First-principles data

With HSE06 (partly with r²SCAN force constants) + T-matrix and Boltzmann transport, we obtain for Cr on C's site in 3C-SiC (F-43m) (charge +1, 3 unpaired electrons, Cr relaxed off the site, like an interstitial beside a vacancy, no free-carrier scattering) (remark: the same calculation in r2SCAN missed its lab check on dopants that give free carriers; the defect's scattering is probably a little low; leaves out scattering by the defect's spin or reorientation; may not be converged in the phonon mesh) a critical defect density nc for a 10% loss of lattice thermal conductivity (LTC) at 300 K of 1.9e+18 per cm³ and a critical defect density nc for a 50% loss of lattice thermal conductivity (LTC) at 300 K of 3.3e+19 per cm³.